DFT results

Np₅PS₄ (space group I4/m) by HSE06 hybrid DFT => calculated band gap 0.00 eV
Li₂AgSiF₈ (space group Cmmm) by HSE06 hybrid DFT => calculated band gap 3.05 eV